DFT results

vacancy-ordered double perovskite Br6Rb2Sn in Fm-3m by evGW0@r2SCAN -> calculated bandgap 3.82 eV
monoclinic IrNiSi4Ta2 in Pm by r²SCAN -> density of states N(E) averaged over approximately E_F ± 0.4 eV 0.316 states/eV per atom
monoclinic Al3B2GaP6 in C2, neutral interstitial copper, 36-atom cell, from the pure elements by PET-OMat-S (machine-learned potential) -> formation energy E_f 1.71 eV
Sr2SnO4 in P42/ncm by optB86b-vdW (remark: doubtful: it includes the strain energy of another functional's geometry) -> formation energy -2.64 eV per atom